DFT results

zinc-blende GaAs (F-43m), As on Ga's site next to O on As's site, charge 0, spin 1/2, about C3v symmetry, nucleus: Ga with 4 As at 2.45 to 2.46 Å, 11.96 Å from the atom with the most spin, mean of 3 alike; DD-PBE0 on HSE06 geometries (remark: this charge is never the stable one; the cell is far too small for this state); net spin within the atom's Voronoi cell 0.006 electrons
rutile tin dioxide (P42/mnm, #136), Re incorporated on the Sn sublattice, total magnetic moment 1 μB for q = +2 and 2 μB for q = +1; HSE06 + one-dimensional multiphonon theory (remark: depends on where the coupling is taken; such values missed their lab check badly, and real capture can be far faster); hole capture cross section by direct multiphonon emission at 300 K for the defect in charge state +1 7.1e-21 cm²; hole capture cross section by direct multiphonon emission at 150 K for the defect in charge state +1 3.6e-22 cm²; hole capture cross section by direct multiphonon emission at 450 K for the defect in charge state +1 4.6e-20 cm²; hole capture coefficient Cp at 300 K by direct multiphonon capture, initial charge state +1 7e-14 cm³/s; Ea of the hole-capture cross-section σp(T) around 300 K (initial charge state q = +1) 0.12 eV
amorphous oxide of In and Zn in the atomic ratio 1:2, O atom (neighbours Zn at 1.91 Å (which has 4 O), Zn at 1.94 Å (4 O), Zn at 1.97 Å (4 O), Zn at 2.01 Å (4 O)), defect-free quenched configuration #2, spectral broadening 1 eV, measured ZnO peak used as the energy calibration standard; r2SCAN with a full core hole (remark: such values missed their lab check; a learned potential made the glass); onset energy of the oxygen K-edge NEXAFS spectrum at the 0.25 Mb level 532.58 eV; E_centroid (O K-edge XAS, 528–548 eV) 538.89 eV; energy of the 1st of 2 peaks in the oxygen K-edge X-ray absorption spectrum 535.3 eV; photon energy of O K-edge absorption peak 2 of 2 544.7 eV
interstitial H near the interface of SiO2 on Si(001), 0.4 Å into the amorphous SiO2 from interface 1, bonded to 1 O at charge +1, bonded to 1 Si at charge -1, Fermi level at the VBM of Si, against H2 molecules; HISS (remark: one site in one model; its rebonding leaves an atom further out short of a bond; not checked against measurements); defect formation energy in charge state 0 1.52 eV
fluorinated monoclinic HfO2(-111) surface (18.3 F/nm²), surface Hf atom (bonded to 3 O and 3 F, and to Cl of the adsorbate; 2.1 Å below the adsorbate-free surface's top heavy atom) beside intact adsorbed TiCl4, adsorption density 0.76 nm⁻²; HSE06 ΔSCF on r2SCAN+rVV10 geometries (remark: its lab check passed, but had no case like this; the surface is metastable, as it has a lower form; partly dissociated, with a bond stretched by over 18%; a bond of the surface opens; less sure for a transition metal in a compound); hafnium 4f7/2 core-electron binding energy shift (ΔCEBE) from the same level in the substrate 0.83 eV
p(2×2)-reconstructed clean Si(100) with buckled dimers, one impact of a neutral 25 eV Xe atom, arriving at 90° to the surface plane, directed at a point 0.1 Å from the highest silicon atom, line of approach 0.10 Å from top Si and 1.82 Å from Si 1.4 Å down from the top, target at 0 K; r2SCAN molecular dynamics (remark: one trajectory, not a mean); distance of closest approach between the projectile and any Si atom 2.06 angstrom; peak recoil kinetic energy of any single Si atom in the slab 9.44 eV
zircon-type hafnium silicate, Br incorporated on the O sublattice; r²SCAN (remark: this charge state isn't settled); dNN(Br–Si) at q = +1 2.17 angstrom; Δr(Br) from the lattice site, q = +1 0.41 angstrom; dNN(Br–Hf) at q = 0 2.46 angstrom; Δr(Br) from the lattice site, q = 0 0.30 angstrom; dNN(Br–Hf) at q = -1 2.47 angstrom; Δr(Br) from the lattice site, q = -1 0.31 angstrom
the reaction SiHCl3* → SiCl3* + H* on Si-terminated CoSi2(111) precovered with 6.3 CH2CHCH2 per nm², 1.12 nm² cell; harmonic transition-state theory on RPBE//rev-vdW-DF2 (remark: the barrier may be too high, as the path starts above the reactants' lowest state; the surface itself rearranges; the layer rearranges into a higher form than its reference, and a lower one may exist; the search may have missed a lower arrangement of the layer; the barrier may be too low, as DFT didn't follow the whole path; may be too fast, as any rise to the separated fragments isn't counted); log10 of the reactive sticking coefficient at 300 °C, neglecting site blocking by the layer -30.3
magnesium oxide (Fm-3m, #225), complex formed by Ga incorporated on the Mg sublattice and Li incorporated on the Mg sublattice, charge state 0; r²SCAN (remark: such values missed their lab check, which had only other elements); initial-state Mg 2p core-level shift (CLS) in binding energy vs. pristine bulk, mean over 3 atoms 3.9 Å from the defect centre -0.14 eV; initial-state Mg 2p core-level shift ΔEB with respect to the perfect crystal for the atom at 4.4 Å from the defect centre -0.12 eV
amorphous In-Ga-Zn oxide (In:Ga:Zn = 10:1:1), O atom (bonded to 3 In and 1 Zn at 1.97 to 2.34 Å), defect-free, quenched sample 6; HSE06 on r2SCAN geometries (remark: such values missed their lab check; a learned potential made the glass; the sign means little, as η is near 1); C_Q (e²qQ/h) of ¹⁷O -1.90 MHz
alpha-Al2O3 (R-3c), C on O's site next to Hf on Al's site, charge 0, spin 1/2, about C1 symmetry, nucleus: O with 4 Al at 1.87 to 1.94 Å, 2.83 Å from the atom with the most spin; HSE (remark: the sign means little, as η is near 1); electric quadrupole interaction constant eQV_zz/h of O-17 2.16 MHz; asymmetry parameter η 0.97
near-interfacial nitrogen vacancy in the Al2O3/Al0.25Ga0.75N(0001) system, in Al0.25Ga0.75N, 6.1 Å from interface 2 (Al0.25Ga0.75N (000-1), N face, against Al2O3), 4 Ga neighbours; HSE (remark: one site in one model; not converged with the cell's size; this method missed its lab check); effective Hubbard correlation energy U of the defect at charge +2 -0.02 eV
amorphous In-Ga-Zn oxide (In:Ga:Zn = 2:3:1), O atom (bonded to 1 In and 2 Ga; 2.86 Å from the defect) at interstitial H (charge -1; as H on metal; nearest metals Ga at 1.9 Å, In at 1.9 Å, Ga at 3.0 Å, Ga at 3.2 Å and Ga at 3.3 Å); HSE06 on r2SCAN geometries (remark: such values missed their lab check; a learned potential made the glass; usually not the lowest form at this charge); C_Q (e²qQ/h) of ¹⁷O 5.19 MHz
amorphous Ga-Zn oxide (Ga:Zn = 1:2), O atom (neighbours Ga at 1.88 Å (which has 4 O), Zn at 2.01 Å (3 O), Zn at 2.06 Å (4 O), Zn at 2.10 Å (4 O); 2.31 Å from the defect) at an O vacancy holding one H (charge 0; as H on metal; the missing O was bonded to 2 Ga and 1 Zn; nearest metals Zn at 1.6 Å, Ga at 2.0 Å, Ga at 2.6 Å, Ga at 3.2 Å and Zn at 3.2 Å); HSE06 on r2SCAN geometries (remark: not checked against measurements; a learned potential made the glass; it may ionize in a larger cell; this form is never the stable one in HSE06); ¹⁷O isotropic hyperfine coupling constant -72.4 MHz; ¹⁷O HFC tensor principal value of least magnitude -58.6 MHz; principal ¹⁷O HFCC (middle in magnitude) -59.2 MHz; ¹⁷O hyperfine tensor eigenvalue of greatest magnitude -99.4 MHz
reaction MoCp(CO)2(NO)* + O* → Mo(CO)2(NO)* + cyclo[CH(O)CHCHCHCH]* on Mo(111); harmonic transition-state theory on rev-vdW-DF2 (remark: this method missed its lab check on barriers; an adsorbate's ring lies on the surface, and has nearly left its metal; the path's real top is probably higher; only an estimate, as no saddle converged); log10 k_fwd (s⁻¹ per site, unit coverages) at 200 °C -11.7; log10 k_fwd (s⁻¹ per site, unit coverages) at 300 °C -7.6; log10 k_fwd (s⁻¹ per site, unit coverages) at 400 °C -4.7
clean rutile TiO2(110), ordered monolayer of the carboxylic acid C12H25NO2 (R-COOH → RCOO* + H*, R = 11-aminoundecyl, H* on a surface anion); optB88-vdW on rev-vdW-DF2 geometries (remark: this kind of calculation missed its lab check; sensitive to the slab's thickness; at one density or more, not every molecule is bonded to the surface; at one density or more, protons moved, so the layer isn't quite the equation's product); packing density with the lowest energy per molecule among 2.61, 3.49 and 5.23 3.49 molecules/nm²